First-principles data

SrCu3O4 (Pm-3n), element: Sr / harmonic phonons in HSE06 (with PBEsol+U's Born charges) / 1D u_rms (Sr, 0 K, HSE06): 0.0339 Å / 1D u_rms (Sr, 298 K, HSE06): 0.06 Å